## Si diffusion along the Σ3 (110) twist grain boundary in bcc W
DFT (r2SCAN) results
remark: this method missed its lab check
Em of the Si–vacancy complex on W sites, ∥ [1-12]: 1.97 eV
Em of the Si–vacancy complex on W sites, ∥ [1-1-1]: 1.91 eV